First-principles data

formula	space group	system	functional	remark	result
VCo2O5	C2/c	-	hybrid DFT (HSE06)	-	net moment 0.0 μB/atom
PtTe2Br6	P-1	-	rev-vdW-DF2	the crystal is unstable	energy to give off solid Br 0.20 eV per Br atom
indium(III) selenide (In2Se3)	P-3m1	-	r2SCAN+rVV10	-	net moment 0.0 μB/atom
Pt12Si5	I4/m	-	DFT (r2SCAN)	-	volume 15 Å³/atom
TaCsB2O6	Pmn21	-	r2SCAN+rVV10	-	net moment 0.0 μB/atom
LuAgIn	P-62m	no spin	DFT (r2SCAN)	-	density 10.00 g/cm³; cohesive energy 3.63 eV/atom; states at Fermi level 0.282 per eV per atom
CrRb3O4	P21	-	r2SCAN+U	the crystal is unstable	energy to give off O2 6.57 eV per molecule
SnPt5	Cmmm	-	DFT (PBE)	-	shear modulus 48 GPa; Young's modulus 134 GPa